Calculated properties

We ran PBEsol on a neutral F interstitial in YSc3In2N6 in P3m1 (48-atom cell, from the pure elements) and found that its formation energy is -0.26 eV.